DFT results

monoclinic VIr$_{2}$Te$_{6}$ in #12 was studied in DFT-r2SCAN, where its elastic constant (C11) equals 176 GPa, its elastic constant (C12) equals 44.1 GPa, its elastic constant (C13) equals 49.3 GPa, its elastic constant (C22) equals 151 GPa, its elastic constant (C23) equals 39.9 GPa and its elastic constant (C33) equals 92.3 GPa.

Within DFT-r2SCAN, AlNb$_{4}$C$_{3}$ MAX phase is found to have an elastic constant (C11) of 442 GPa, an elastic constant (C12) of 129 GPa, an elastic constant (C13) of 135 GPa, an elastic constant (C33) of 362 GPa and an elastic constant (C44) of 167 GPa.

Within r2SCAN+rVV10, monoclinic Sn$_{3}$Se$_{4}$ in #12 is found to have an elastic constant (C11) of 61.7 GPa, an elastic constant (C12) of 37.8 GPa, an elastic constant (C13) of 36.9 GPa, an elastic constant (C22) of 76.3 GPa, an elastic constant (C23) of 32.6 GPa and an elastic constant (C33) of 68.3 GPa.

monoclinic Fe$_{2}$K$_{2}$Cl$_{7}$ in #12 was studied in r2SCAN+U+rVV10 (remark: elastically unstable), where its elastic constant (C46) equals 5.6 GPa.

orthorhombic CsHSi$_{2}$O$_{5}$ in #62 was studied in DFT-r2SCAN, where its elastic constant (C11) equals 49.2 GPa, its elastic constant (C12) equals 20.5 GPa, its elastic constant (C13) equals 13.2 GPa, its elastic constant (C22) equals 39.4 GPa, its elastic constant (C23) equals 22.4 GPa and its elastic constant (C33) equals 76.6 GPa.

Cr3Ti3Nb2O16 in P1 was studied in r2SCAN+U, where its elastic constant (C11) equals 238 GPa, its elastic constant (C12) equals 75.0 GPa, its elastic constant (C13) equals 66.5 GPa, its elastic constant (C22) equals 249 GPa, its elastic constant (C23) equals 72.0 GPa and its elastic constant (C33) equals 187 GPa.

tetragonal YBiP$_{2}$O$_{8}$ in #119 was studied in DFT-r2SCAN, where its elastic constant (C11) equals 241 GPa, its elastic constant (C12) equals 35.0 GPa, its elastic constant (C13) equals 97.5 GPa, its elastic constant (C33) equals 357 GPa, its elastic constant (C44) equals 54.5 GPa and its elastic constant (C66) equals 10.9 GPa.

triclinic C$_{4}$H$_{12}$BN in #2 was studied in r2SCAN+rVV10, where its elastic constant (C24) equals 3.3 GPa, its elastic constant (C25) equals 0.7 GPa, its elastic constant (C26) equals 1.5 GPa, its elastic constant (C34) equals 2.5 GPa, its elastic constant (C35) equals 1.1 GPa and its elastic constant (C36) equals 2.3 GPa.

Within r2SCAN+rVV10, monoclinic Ga$_{2}$ZnTe$_{2}$Se$_{2}$ in #5 is found to have an elastic constant (C11) of 94.9 GPa, an elastic constant (C12) of 32.6 GPa, an elastic constant (C13) of 12.0 GPa, an elastic constant (C22) of 61.3 GPa, an elastic constant (C23) of 32.0 GPa and an elastic constant (C33) of 70.8 GPa.

Ca3P in P21/m was studied in r2SCAN+rVV10, where its elastic constant (C11) equals 51.8 GPa, its elastic constant (C12) equals 6.0 GPa, its elastic constant (C13) equals 12.9 GPa, its elastic constant (C22) equals 79.4 GPa, its elastic constant (C23) equals 17.8 GPa and its elastic constant (C33) equals 42.7 GPa.

Within DFT-r2SCAN, Fe7Ni5 in Cmmm is found to have an elastic constant (C11) of 256 GPa, an elastic constant (C12) of 124 GPa, an elastic constant (C13) of 167 GPa, an elastic constant (C22) of 294 GPa, an elastic constant (C23) of 180 GPa and an elastic constant (C33) of 198 GPa.

triclinic Al$_{2}$MgCa$_{2}$Si$_{3}$O$_{12}$ in #2 was studied in DFT-r2SCAN, where its elastic constant (C45) equals -12.8 GPa, its elastic constant (C46) equals -3.1 GPa and its elastic constant (C56) equals -1.1 GPa.

Within r2SCAN+rVV10, trigonal Ag$_{2}$RbSbS$_{4}$ in #154 is found to have an elastic constant (C11) of 56.7 GPa, an elastic constant (C12) of 30.5 GPa, an elastic constant (C13) of 27.3 GPa, an elastic constant (C33) of 54.1 GPa, an elastic constant (C44) of 15.3 GPa and an elastic constant (C14) of -0.6 GPa.

Within DFT-r2SCAN, monoclinic Ti$_{2}$CuO$_{5}$ in #15 is found to have an elastic constant (C44) of 74.4 GPa, an elastic constant (C55) of 74.3 GPa, an elastic constant (C66) of 55.7 GPa, an elastic constant (C15) of -17.6 GPa, an elastic constant (C25) of 9.1 GPa and an elastic constant (C35) of -37.1 GPa.

orthorhombic Zn$_{2}$MgSrF$_{8}$ in #65 was studied in DFT-r2SCAN, where its elastic constant (C11) equals 182 GPa, its elastic constant (C12) equals 21.3 GPa, its elastic constant (C13) equals 88.7 GPa, its elastic constant (C22) equals 178 GPa, its elastic constant (C23) equals 36.1 GPa and its elastic constant (C33) equals 166 GPa.

orthorhombic K$_{2}$C$_{2}$O$_{4}$ in #55 was studied in DFT-r2SCAN, where its elastic constant (C44) equals 5.2 GPa, its elastic constant (C55) equals 1.8 GPa and its elastic constant (C66) equals 26.9 GPa.

monoclinic V$_{3}$Ta$_{2}$C$_{4}$ in #12 was studied in DFT-r2SCAN, where its elastic constant (C46) equals 4.1 GPa.

monoclinic ScCuS$_{2}$ in #10 was studied in DFT-r2SCAN, where its elastic constant (C11) equals 150 GPa, its elastic constant (C12) equals 53.4 GPa, its elastic constant (C13) equals 41.4 GPa, its elastic constant (C22) equals 165 GPa, its elastic constant (C23) equals 44.5 GPa and its elastic constant (C33) equals 141 GPa.

tetragonal NbCs$_{2}$SCl$_{5}$ in #107 was studied in r2SCAN+rVV10, where its elastic constant (C11) equals 30.3 GPa, its elastic constant (C12) equals 7.2 GPa, its elastic constant (C13) equals 11.8 GPa, its elastic constant (C33) equals 22.6 GPa, its elastic constant (C44) equals 9.8 GPa and its elastic constant (C66) equals 5.3 GPa.

Within DFT-r2SCAN, monoclinic Ti$_{5}$ZrN$_{6}$ in #12 is found to have an elastic constant (C11) of 523 GPa, an elastic constant (C12) of 155 GPa, an elastic constant (C13) of 181 GPa, an elastic constant (C22) of 515 GPa, an elastic constant (C23) of 174 GPa and an elastic constant (C33) of 502 GPa.

Within DFT-r2SCAN, orthorhombic MnCo$_{2}$S$_{4}$ in #74 is found to have an elastic constant (C44) of 56.2 GPa, an elastic constant (C55) of 48.6 GPa and an elastic constant (C66) of 39.0 GPa.

orthorhombic Ga$_{2}$Pt$_{5}$Ba in #71 was studied in DFT-r2SCAN, where its elastic constant (C44) equals 40.6 GPa, its elastic constant (C55) equals 74.9 GPa and its elastic constant (C66) equals 46.1 GPa.

triclinic Nb$_{7}$Ta$_{4}$ in #2 was studied in DFT-r2SCAN, where its elastic constant (C24) equals -0.6 GPa, its elastic constant (C25) equals 10.8 GPa, its elastic constant (C26) equals 6.1 GPa, its elastic constant (C34) equals -0.6 GPa, its elastic constant (C35) equals -9.8 GPa and its elastic constant (C36) equals -5.9 GPa.

orthorhombic Ca$_{2}$Sr in #71 was studied in DFT-r2SCAN, where its elastic constant (C11) equals 29.5 GPa, its elastic constant (C12) equals 14.3 GPa, its elastic constant (C13) equals 2.8 GPa, its elastic constant (C22) equals 19.8 GPa, its elastic constant (C23) equals 13.5 GPa and its elastic constant (C33) equals 29.8 GPa.